Calculated properties

Task: estimate the WC result for Ti3Fe2In [P4/mmm, no. 123].
Answer: calculated band gap 0.00 eV

Q: What does HSE06 give for HfTiCu [I4mm, no. 107] (uniaxial strain ∥ [100]: +1.5%)?
A: The calculated band gap is 0.00 eV.

Q: What does LAK give for Pb3SnTe4 [C2/m, no. 12]?
A: The calculated band gap is 1.04 eV.

Task: estimate the evGW0@r2SCAN result for PbCdSe2 [R-3m, no. 166] (uniaxial strain ∥ [0001]: +2%).
Answer: calculated band gap 0.93 eV

Task: estimate the LDA result for Cu2ThSb2 [P-3m1, no. 164] (same cell size and shape as Na2ThSb2).
Answer: calculated band gap 0.31 eV

Task: estimate the HSE06 result for KNaLi2Be4P4 [C2/m].
Answer: calculated band gap 1.96 eV

Task: estimate the evGW0@r2SCAN result for CsScCdF6 [P312, no. 149].
Answer: calculated band gap 9.47 eV

Q: What does MGGAC give for In2O3 [C2/m] (on the lattice of Y2O3)?
A: The calculated band gap is 0.95 eV.
As measured, unstrained In2O3 (cubic bixbyite, Ia-3) has an optical gap of 3.75 eV.